Calculated properties

According to DFT (r2SCAN), monoclinic KWSbO6 [#5] has a volume of 13.8 Å³/atom.